Simulation summary

Compound & System & Theory & Iridium–chlorine distance for the bond that the reaction cleaves [Å] & Mayer bond order of the Ir–Cl bond broken in the reaction & Hydrogen–silicon distance for the bond that the reaction cleaves [Å] & Mayer bond order of the H–Si bond broken in the reaction & Separation of the iridium and silicon atoms between which the reaction forms a bond [Å] & MBO of the Ir–Si bond that forms in the reaction \\
\hline
the reactant complex of the gas-phase silylation IrCl3 + SiH2Cl2 → Ir(SiHCl2)Cl2 + HCl & triplet & ωB97X-D3(BJ) & 2.22 & 1.01 & 1.96 & 0.27 & 2.40 & 0.72 \\